Computed values

crystal, symmetry, method, remark, ΔE_mix vs. Fm-3m Na2LiRhH6 and Fm-3m Ag2LiRhH6 [meV per atom]
NaAgLiRhH6, F-43m, r2SCAN+D3(BJ)-ATM, doubtful: the cell and its end members may not have kept one structure, -7.808